Computed values

gas-phase dissociative electron attachment e⁻ + PCl2(NHtBu) → PCl(NHtBu) + Cl⁻ | B2GP-PLYP-D3(BJ)//ωB97X-D3(BJ) (remark: not checked against measurements) | thermochemical threshold energy at 0 K -0.11 eV
gas-phase dissociative ionization e⁻ + GeMe2(OMe) → GeMe2⁺ + OCH3 + 2 e⁻ | ωB97M-V//ωB97X-D3(BJ) (remark: not checked against measurements) | thermochemical threshold energy at 0 K 10.40 eV
gas-phase dissociative ionization e⁻ + Rh(NMe2) → Rh + NMe2⁺ + 2 e⁻ | PBE0-D3(BJ)//ωB97X-D3(BJ) (remark: not checked against measurements; a ground state's spin is unsure; an atom's spin-orbit lowering may be too small; the ion is taken intact, though it has a lower isomer) | thermochemical threshold energy at 0 K 10.81 eV
the gas-phase dissociative ionization e⁻ + Sb(vinyl)Cl2 → Sb(vinyl)Cl⁺ + Cl + 2 e⁻ | r2SCAN-D4//ωB97X-D3(BJ) (remark: not checked against measurements) | thermochemical threshold energy at 0 K 11.16 eV
gas-phase ion-pair formation e⁻ + MgCp(SH) → Mg(SH)⁺ + Cp⁻ + e⁻ | PBE0-D3(BJ)//ωB97X-D3(BJ) (remark: not checked against measurements) | thermochemical threshold energy at 0 K 9.08 eV
gas-phase dissociative ionization e⁻ + Ru(chd)(CO)2 → Ru(chd)(CO)⁺ + CO + 2 e⁻, chd: 1,3-cyclohexadiene | PBE0-D3(BJ)//ωB97X-D3(BJ) (remark: not checked against measurements) | thermochemical threshold energy at 0 K 8.67 eV
dissociative electron ionisation of an isolated ZrCl$_{2}$(NH$_{2}$)$_{2}$ molecule into ZrCl$_{2}$(NH$_{2}$)⁺, neutral NH$_{2}$ and 2 outgoing electrons | PBE0-D3(BJ)//ωB97X-D3(BJ) (remark: not checked against measurements) | thermochemical threshold energy at 0 K 11.23 eV
gas-phase dissociative ionization e⁻ + ZnEt(iBu) → ZnEt⁺ + iBu + 2 e⁻ | r2SCAN-D4//ωB97X-D3(BJ) (remark: not checked against measurements) | thermochemical threshold energy at 0 K 9.79 eV
dissociative electron ionisation of an isolated GeH$_{2}$Br molecule giving neutral GeHBr, H⁺ and 2 outgoing electrons | ωB97M-V//ωB97X-D3(BJ) (remark: not checked against measurements) | thermochemical threshold energy at 0 K 15.31 eV
dissociative electron attachment to gas-phase SnBr$_{3}$ yielding Br⁻ and SnBr$_{2}$ | CCSD(T)//ωB97X-D3(BJ) (remark: not checked against measurements) | thermochemical threshold energy at 0 K -1.90 eV
electron-impact fragmentation of SiCl$_{2}$(CO) gas into the anion SiCl$_{2}$⁻ and the cation CO⁺ | PBE0-D3(BJ)//ωB97X-D3(BJ) (remark: not checked against measurements) | thermochemical threshold energy at 0 K 12.79 eV
gas-phase ion-pair formation e⁻ + BH3(OMe2) → BH2(OMe2)⁺ + H⁻ + e⁻ | ωB97M-V//ωB97X-D3(BJ) (remark: not checked against measurements) | thermochemical threshold energy at 0 K 8.53 eV
gas-phase dissociative electron attachment e⁻ + SiH3(StBu) → SiH3 + StBu⁻ | CCSD(T)//ωB97X-D3(BJ) (remark: not checked against measurements) | thermochemical threshold energy at 0 K 1.52 eV
the gas-phase dissociative electron attachment e⁻ + SiFBr2 → SiFBr⁻ + Br | CCSD(T)//ωB97X-D3(BJ) (remark: not checked against measurements) | thermochemical threshold energy at 0 K 1.09 eV
gas-phase dissociative electron attachment e⁻ + EtCp → C5H4 (SMILES [C]1C=CC=C1) + C2H5⁻, parent molecule: ethylcyclopentadienyl radical | ωB97M-V//ωB97X-D3(BJ) (remark: not checked against measurements) | thermochemical threshold energy at 0 K 4.70 eV
gas-phase dissociative ionization e⁻ + GeCl2(OMe) → GeCl2⁺ + OCH3 + 2 e⁻ | r2SCAN-D4//ωB97X-D3(BJ) (remark: not checked against measurements) | thermochemical threshold energy at 0 K 11.69 eV
dissociative electron ionisation of an isolated SiH$_{2}$F$_{2}$ molecule giving neutral SiHF$_{2}$, H⁺ and 2 outgoing electrons | r2SCAN-D4//ωB97X-D3(BJ) (remark: not checked against measurements) | thermochemical threshold energy at 0 K 17.48 eV
gas-phase dissociative ionization e⁻ + OtBu → tBu⁺ + O + 2 e⁻, parent molecule: tert-butoxyl radical | CCSD(T)//ωB97X-D3(BJ) (remark: not checked against measurements) | thermochemical threshold energy at 0 K 10.70 eV
gas-phase dissociative ionization e⁻ + CF3CH=CHF → CF3CHCF⁺ (rearranged) + H + 2 e⁻, parent molecule: (E)-1,3,3,3-tetrafluoropropene | B2GP-PLYP-D3(BJ)//ωB97X-D3(BJ) (remark: this method's mean absolute error is over its lab check's limit) | thermochemical threshold energy at 0 K 11.71 eV
gas-phase dissociative ionization e⁻ + Ga(NHMe) → Ga⁺ + NHMe + 2 e⁻ | B2GP-PLYP-D3(BJ)//ωB97X-D3(BJ) (remark: not checked against measurements) | thermochemical threshold energy at 0 K 9.34 eV
gas-phase electron-impact dissociative ionization e + ReOF$_{5}$ → ReOF$_{4}$⁺ + F + 2e | r2SCAN-D4//ωB97X-D3(BJ) (remark: not checked against measurements) | thermochemical threshold energy at 0 K 13.32 eV
the gas-phase ion-pair formation e⁻ + GeMe3(CH2Ph) → GeMe3⁺ + CH2Ph⁻ + e⁻ | B2GP-PLYP-D3(BJ)//ωB97X-D3(BJ) (remark: not checked against measurements) | thermochemical threshold energy at 0 K 8.43 eV
the gas-phase dissociative ionization e⁻ + Si(allyl)Me3 → Si(allyl)Me2⁺ + CH3 + 2 e⁻ | PBE0-D3(BJ)//ωB97X-D3(BJ) (remark: not checked against measurements) | thermochemical threshold energy at 0 K 9.61 eV
polar dissociation of an isolated PH$_{2}$(NH$_{2}$) molecule to PH$_{2}$⁺ and NH$_{2}$⁻ by electron impact | r2SCAN-D4//ωB97X-D3(BJ) (remark: not checked against measurements) | thermochemical threshold energy at 0 K 12.58 eV
WF$_{2}$Cl$_{3}$⁻ + F dissociation channel of electron attachment to an isolated WF$_{3}$Cl$_{3}$ molecule | B2GP-PLYP-D3(BJ)//ωB97X-D3(BJ) (remark: not checked against measurements) | thermochemical threshold energy at 0 K 1.19 eV
the gas-phase dissociative ionization e⁻ + BeO → Be⁺ + O + 2 e⁻ | PBE0-D3(BJ)//ωB97X-D3(BJ) (remark: not checked against measurements) | thermochemical threshold energy at 0 K 13.37 eV
polar dissociation of an isolated GeH(OH) molecule to GeH⁺ and OH⁻ by electron impact | B2GP-PLYP-D3(BJ)//ωB97X-D3(BJ) (remark: not checked against measurements) | thermochemical threshold energy at 0 K 10.27 eV
the gas-phase ion-pair formation e⁻ + TaCl4(NMe2) → TaCl3(NMe2)⁺ + Cl⁻ + e⁻ | ωB97M-V//ωB97X-D3(BJ) (remark: not checked against measurements) | thermochemical threshold energy at 0 K 6.63 eV
gas-phase dissociative ionization e⁻ + BMe2(NCO) → BMe2⁺ + NCO + 2 e⁻ | ωB97M-V//ωB97X-D3(BJ) (remark: not checked against measurements) | thermochemical threshold energy at 0 K 11.76 eV
the gas-phase ion-pair formation e⁻ + ZnCl(NSi2H6) → ZnCl⁻ + NSi2H6⁺ (rearranged) + e⁻ | B2GP-PLYP-D3(BJ)//ωB97X-D3(BJ) (remark: not checked against measurements) | thermochemical threshold energy at 0 K 7.54 eV
BO⁻ + F dissociation channel of electron attachment to an isolated BOF molecule | ωB97M-V//ωB97X-D3(BJ) (remark: not checked against measurements) | thermochemical threshold energy at 0 K 4.32 eV
gas-phase ion-pair formation e⁻ + CF3C≡CF → CF3⁺ + C2F⁻ + e⁻, parent molecule: tetrafluoropropyne | CCSD(T)//ωB97X-D3(BJ) (remark: not checked against measurements) | thermochemical threshold energy at 0 K 11.19 eV